| formula | case | method | remark | transition level above valence band of amorphous InGaZnO4 (0/-1) [eV] |
|---|---|---|---|---|
| In on Si's site near the interface of amorphous SiO2 on amorphous InGaZnO4 | 0.9 Å into the amorphous SiO2 from interface 2, at a site bonded to 4 O | TASK | one site in one model; one charge is only metastable; includes a wider rearrangement of the stack; the same calculation in HSE06 missed its lab check | -0.10 |